Computed values

hexagonal HfRuAl in P-62m; r2SCAN; unscreened plasma frequency: 3.41 eV; r.m.s. Fermi speed: 3.35 ×10⁵ m/s; ρλ: 15.4 ×10⁻¹⁶ Ω m²; lowest free-carrier plasma energy: 3.27 eV; ω$_p$,max: 3.68 eV; resistivity × MFP along the best axis: 13.4 ×10⁻¹⁶ Ω m²
V2(HPO4)3(PO4) in P1; r²SCAN+U; energy above hull (E$_{hull}$): 46 meV/atom; crystal density: 3.04 g/cc
monoclinic NaBiSiS$_4$ in P2$_1$/c; r2SCAN; EFG V$_{zz}$ (Na): 0.44 ×10²¹ V/m²; asymmetry parameter η of the Na EFG tensor: 0.80; Na NQCC (absolute value): 1.11 MHz; frequency of the uppermost Na NQR line: 0.609 MHz; EFG V$_{zz}$ (Bi): 13.2 ×10²¹ V/m²; asymmetry parameter η of the Bi EFG tensor: 0.89
KSrMnBr5 in C2/c; r²SCAN+U+rVV10; magnetic polarization J: 0.20 T
orthorhombic Ba$_3$GaS$_4$Br in Pnma; r²SCAN+rVV10; electron effective mass for density of states calculations: 0.62 m_e; N$_C$ (300 K): 1.2e+19 cm^-3; gap to the next-higher conduction band: 0.14 eV; hole effective mass m$_h$*: 1.8 m_e; density of states effective mass of holes: 1.9 m_e; effective density of states for holes at T = 300 K: 6.8e+19 cm^-3
tetragonal Mn$_2$AlB$_2$ in P4/mbm; r2SCAN; reflectance at a wavelength of 450 nm: 46 %; reflectance at a wavelength of 550 nm: 53 %; reflectance at a wavelength of 633 nm: 52 %; reflectance at a wavelength of 650 nm: 51 %
orthorhombic TiSi$_2$ in Pnma; r2SCAN; average net Bader charge per Ti atom: 1.27 e; average net Bader charge per Si atom: -0.63 e
rhombohedral Ba$_2$AuAl in R3m; r²SCAN+rVV10; g(E$_F$): 0.68 per eV per atom
monoclinic ScTi$_5$C$_6$ in C2/m; r2SCAN; volume-normalized absorption cross section of a small nanosphere in water (400–700 nm): 17 μm²/μm³; volume-normalized absorption cross section of a small nanosphere in water (700–1350 nm): 6.9 μm²/μm³
CuGaTe2 in R3m; r²SCAN+rVV10; g(E$_F$): 0.14 per eV per atom
alluaudite-type Na$_2$Fe$_3$(PO$_4$)$_3$; r²SCAN+U; valence-band separation E$_{v1}$ − E$_{v2}$ within the VBM spin channel: 0.00 eV
Na14LiBa14N6 in Fm-3m; r2SCAN; average net Bader charge per Na atom: -0.33 e; average net Bader charge per Li atom: 0.88 e; average net Bader charge per Ba atom: 1.06 e; average net Bader charge per N atom: -1.85 e
monoclinic Tl$_3$LaNp$_2$S$_6$ in C2/m; r²SCAN+rVV10; average volume per atom: 27.6 Å³ per atom
monoclinic Y$_5$PS$_5$ in C2/m; r2SCAN; single-crystal elastic constant C46: -0.5 GPa
tetragonal SrMn$_2$As$_2$ in I4/mmm; r2SCAN; EFG V$_{zz}$ (Sr): -0.63 ×10²¹ V/m²; asymmetry parameter η of the Sr EFG tensor: 0.00; Sr NQCC (absolute value): 4.66 MHz; frequency of the uppermost Sr NQR line: 0.777 MHz; EFG V$_{zz}$ (Mn): 2.38 ×10²¹ V/m²; asymmetry parameter η of the Mn EFG tensor: 0.00
rhombohedral Y$_3$Rh$_8$Pd in R3m; r2SCAN; average net Bader charge per Y atom: 1.73 e; average net Bader charge per Rh atom: -0.61 e; average net Bader charge per Pd atom: -0.32 e